DFT results

gaseous HfF2(NH2), name: amidodifluorohafnium
functional: ωB97M-V//ωB97X-D3(BJ)
hafnium 6s content of the orbital containing the added electron in the relaxed negative ion: 52 %
hafnium 5d content of the orbital containing the added electron in the relaxed negative ion: 39 %
residual weight of the relaxed anion's extra-electron orbital after projecting out the occupied free-atom shells: 6 %
RMS radius of the excess-electron orbital in the relaxed anion: 2.2 Å

gaseous HfS2, name: hafnium disulfide
functional: ωB97M-V//ωB97X-D3(BJ)
hafnium 6s content of the orbital containing the added electron in the relaxed negative ion: 53 %
hafnium 5d content of the orbital containing the added electron in the relaxed negative ion: 26 %
sulfur 3p content of the orbital containing the added electron in the relaxed negative ion: 8 %
residual weight of the relaxed anion's extra-electron orbital after projecting out the occupied free-atom shells: 12 %
RMS radius of the excess-electron orbital in the relaxed anion: 2.0 Å